Simulation summary

Task: estimate the r2SCAN meta-GGA result for oxygen interstitial near the interface between orthorhombic HfO2(100) and amorphous SiO2 (5.6 Å into the orthorhombic HfO2 from interface 2, bonded to 3 Hf + 1 O at charge 0, bonded to 3 Hf at charge -2) (remark: one site in one model; the same calculation in HSE06 missed its lab check).
Answer: transition level above valence band of orthorhombic HfO2 (0/-2) 1.52 eV

Q: What does HSE06 hybrid DFT give for an O vacancy near the interface of orthorhombic HfO2(100) on amorphous Al2O3 (1.9 Å into the amorphous Al2O3 from interface 2, at a site bonded to 3 Al) (remark: one site in one model; a metastable level; not converged with the cell's size; a lower structure may be missing; this method missed its lab check)?
A: The transition level above valence band of orthorhombic HfO2 (+2/+1) is 4.48 eV, the transition level below conduction band of orthorhombic HfO2 (+2/+1) is 1.55 eV, the transition level above valence band of amorphous Al2O3 (+2/+1) is 4.04 eV and the transition level below conduction band of amorphous Al2O3 (+2/+1) is 1.40 eV.